Computed values

Calculations on trigonal Ge₂Ga₂O₅ (space group P3̄m1) with HSE06 hybrid DFT yield a calculated bandgap of 1.38 eV.